{"compound": "Cr3Si-type Mo3Sn", "system": "point defect La_Mo, 16.7% La doping", "method": "DFT (PBEsol)", "density of states N(E) averaged over approximately E_F ± 0.4 eV [states/eV per atom]": 0.788}
{"compound": "Po3 Se1", "space_group": "Im-3m, no. 229", "method": "WC", "enthalpy of formation [eV/atom]": 0.05}
{"compound": "Sb1 Sn1 Te3", "space_group": "P2_1/m, no. 11", "system": "nanosheet, 1 layer thick", "method": "DFT (PBEsol)", "theoretical energy gap [eV]": 0.00}
{"compound": "La3 S1 Te2", "space_group": "P-3m1, no. 164", "system": "(11-20) facet, film thickness 8.6 Å", "method": "HSE12s", "theoretical energy gap [eV]": 0.00}
{"compound": "Cu1 Hf5 Zn4", "space_group": "P4/mmm, no. 123", "system": "(110) facet, film thickness 9.2 Å", "method": "DFT (r2SCAN)", "theoretical energy gap [eV]": 0.00}
{"compound": "As1 La2 O2 P1 Pd2", "space_group": "P4mm, no. 99", "method": "MS-B86bl", "density of states N(E) averaged over approximately E_F ± 0.4 eV [states/eV per atom]": 0.382}
{"compound": "Nb4V2C3", "space_group": "P31m", "system": "(10-10) surface, 9.1 Å film", "method": "HISS", "theoretical energy gap [eV]": 0.00}
{"compound": "Nb1 Sn1 Ti2", "space_group": "Ama2, no. 40", "system": "(110) facet, film thickness 10.7 Å", "method": "hybrid DFT (HSE06)", "theoretical energy gap [eV]": 0.00}